First-principles data

14H-SiC by r2SCAN -> ordinary index of refraction n_o (E ⊥ c) 2.562, index of refraction for c-polarized light 2.596 [expt.: SiC (6H, P63mc): refractive index = 2.68 (at 620 nm, along c, 293 K); SiC (phase not stated): refractive index = 2.68 (at 496 nm, in the basal plane)]
MgBeSe2 (Cm, no. 8) by r2SCAN -> refractive index n for polarisation along θ = 64° from z, φ = 0° from x 2.216, refractive index n for polarisation along θ = 26° from z, φ = 180° from x 2.224, refractive index for polarisation parallel to the b-axis 2.226